Crystal & Space group & Theory & Mean atomic volume [Å³ per atom] \\
\hline
Y4NpP5 & Immm & DFT-r2SCAN & 23.1 \\
Ba$_{5}$Te$_{4}$S & Immm & r2SCAN+rVV10 & 41.0 \\
Fe$_{3}$Mn$_{3}$Te$_{2}$O$_{16}$ & P1 & r2SCAN+U & 11.5 \\
AcTlF$_{4}$ & I4$_{1}$/amd & DFT-r2SCAN & 19.5 \\
Fe2RuZnN & P4/mmm & DFT-r2SCAN & 11.6 \\
AlGa$_{2}$Rh$_{5}$ & Pbam & DFT-r2SCAN & 13.6 \\
PbZrY & P4/nmm & DFT-r2SCAN & 26.9 \\
Mg$_{2}$NaCsP$_{2}$ & P4mm & r2SCAN+rVV10 & 26.7 \\
ScSrCsF$_{6}$ & Imma & DFT-r2SCAN & 18.7 \\
PtY$_{2}$Ca & Cmcm & DFT-r2SCAN & 28.7 \\
InMn$_{2}$KCl$_{8}$ & C2/m & r2SCAN+U+rVV10 & 26.2 \\
BaGa2TeO6 & C2/c & DFT-r2SCAN & 15.6 \\